## MoWO₆ (P-1)
Meep, on r2SCAN+U with the gap of HSE06 results
wire grid polarizer contrast ratio at 248 nm: 52.3 dB
248 nm transmittance as a wire-grid polarizer: 40 %

## Mg₃B₅C (Cmmm)
anisotropic Eliashberg theory in r2SCAN results
anisotropic Eliashberg T_c (r2SCAN, with any spin-orbit correction): 25.2 K